MoV2Se6 (space group P-1) by HISS -> calculated VBM–CBM gap 0.00 eV
Fe3VTa2 (space group R-3m) by PBEsol -> ΔH_f -0.28 eV per atom